DFT results

Compound; System; Functional; Remark; Result
clean Ru(0001); "reaction C2H5S* → C2H4 + SH* at a full inhibitor layer of ethanethiol (bound by EtSH → C2H5S* + ½ H2; 6.3 per nm²), 1.57 nm² supercell"; transition-state theory on r²SCAN+rVV10; "this method missed its lab check on layers' densities and losses; a higher saddle may lie on the way; the path was followed in a higher electronic state; the saddle covers only part of the step; with estimated vibrations"; "Arrhenius activation energy of the forward reaction (250 °C) 1.58 eV; log10 of the prefactor of the forward reaction in s⁻¹ (250 °C) 13.1; log10 of the rate constant of the forward reaction in s⁻¹ (250 °C) -2.1; log10 of the reverse rate constant in s⁻¹ (250 °C) 9.1"
gaseous MoOClBr; name: bromochlorooxomolybdenum; ωB97X-D3(BJ); -; "Hirshfeld spin population on the Cl atom 0.10; Hirshfeld spin population on the Br atom 0.10"